Simulation summary

When a magnesium–germanium defect pair (Mg_Al–Ge_Al) in α-Al2O3 (#167) (in its lowest form at each charge) is calculated with HSE06 (remark: the supercell may bias an open shell's anisotropy; it may have changed its form; not checked against measurements), the transition level above the valence band top at -2% biaxial strain in the (001) plane (+1/0) is 0.190 eV.